According to r²SCAN, the (10-10) surface of ThPtIn (P-62m) (ending in In over Pt) has a work function Φ of 4.32 eV.
According to r²SCAN, a Ta4CN3(221) slab (Pm-3m, No. 221) (Ta2CN-terminated, with Ta2N2 beneath) has a work function Φ of 4.59 eV.
At the r²SCAN level, a HgPd5Se(101) slab (P4/mmm, No. 123) (Pd-terminated, with Pd and HgSe beneath) shows a work function Φ of 4.63 eV.
According to r²SCAN, an InNi4Sr2Sb3(001) slab (P-4m2, No. 115) (Sr-terminated, with Sb beneath) has a work function Φ of 2.19 eV.
According to r²SCAN, a CaCu5-type Fe5Th(10-11) slab (ThFe2-terminated, with Fe beneath) has a work function Φ of 3.30 eV.
At the r²SCAN level, a GaV2C(10-10) slab (P6_3/mmc, No. 194) (terminated by a half-occupied layer of C, with V2Ga beneath) shows a work function Φ of 4.75 eV.
At the r²SCAN level, the (001) surface of Y4TaN5 (I4) (ending in N over Y4N4) shows a work function Φ of 1.72 eV.
At the r²SCAN level, a Mn2MoP12(20-1) slab (C2/c, No. 15) (P-terminated, with P, P and P beneath) shows a work function Φ of 5.31 eV.
According to r²SCAN, a Ni20Y6P13(21-30) slab (P-6, No. 174) (YNiP-terminated, with NiP and P beneath) has a work function Φ of 4.26 eV.
At the r²SCAN level, the (11-21) surface of Mo2C (P-31m) (ending in 3 Mo over 2 C) shows a work function Φ of 4.66 eV. Experimentally, Mo2C (phase not stated) has a work function of 4.74 eV.
At the r²SCAN level, an AuCu4Dy(111) slab (F-43m, No. 216) (terminated by 3 Cu, with Dy beneath) shows a work function Φ of 4.73 eV.
According to r²SCAN, a Pt3SrP(001) slab (P4/nmm, No. 129) (Pt-terminated, with 2 Sr beneath) has a work function Φ of 3.60 eV.
According to r²SCAN, an Ir2CaSr3O9(001) slab (P2_1/c, No. 14) (terminated by a half-occupied layer of Sr2Ca2, with O, O, O, O, O, O, Sr2Ir2, O, O, O, O, O, O, Sr2Ir2, O, O, O, O, O, O and Sr2Ca2 beneath) has a work function Φ of 2.41 eV.
According to r²SCAN, a Ti4AlN3(10-11) slab (P6_3/mmc, No. 194) (Ti-terminated, with TiN beneath) has a work function Φ of 3.90 eV.
According to r²SCAN, a PtRhCo2(100) slab (P4/mmm, No. 123) (CoPt-terminated, with CoRh beneath) has a work function Φ of 4.94 eV.
At the r²SCAN level, a ZnNi2Tb2(101) slab (Immm, No. 71) (Zn-terminated, with Tb beneath) shows a work function Φ of 3.31 eV.
According to r2SCAN+rVV10, a MoBa3N3(10-10) slab (P6_3/m, No. 176) (Ba-terminated, with N beneath) has a work function Φ of 2.42 eV.
At the r2SCAN+rVV10 level, an In2CuAsSe2(103) slab (I-4m2, No. 119) (terminated by a half-occupied layer of CuIn2, with Se beneath) shows a work function Φ of 4.44 eV.
At the r²SCAN level, a Ni2DyP2(001) slab (I4/mmm, No. 139) (terminated by a half-occupied layer of Dy, with P beneath) shows a work function Φ of 2.75 eV.
According to r²SCAN, the (10-11) surface of Nb2CS MAX phase (P63/mmc) (ending in S over Nb and C) has a work function Φ of 4.09 eV.
At the r²SCAN level, the (101) surface of MgHf2Zn3 (P4/mmm) (ending in Mg (out of MgZn) over HfZn) shows a work function Φ of 3.70 eV.
At the r²SCAN level, a Pd2SrAs2(001) slab (I4/mmm, No. 139) (Sr-terminated, with As beneath) shows a work function Φ of 2.10 eV.
At the r²SCAN level, an antiperovskite PtMn3N(111) slab (Pm-3m, No. 221) (Mn3Pt-terminated, with N beneath) shows a work function Φ of 4.26 eV.
At the r²SCAN level, a RhSc3C4(001) slab (C2/m, No. 12) (terminated by 2 C, with 2 Sc, 2 C and Sc beneath) shows a work function Φ of 2.74 eV.